When Cl substituting for C paired with Sc substituting for Si in 4H-SiC (4H polytype, charge -1, spin 1/2, on the hexagonal site of C and the quasi-cubic site of Si, about C1 symmetry, nucleus: Si with 4 C at 1.88 to 1.89 Å and 1 Si at 2.63 Å, 2.63 Å from the atom with the most spin) is calculated with PBEsol on HSE06 geometries (remark: rough, as it's sensitive to the k-mesh; the isotropic part lacks core polarization), the ²⁹Si a_iso is -47.7 MHz and the b(²⁹Si) (A∥ = a + 2b) is -1.51 MHz.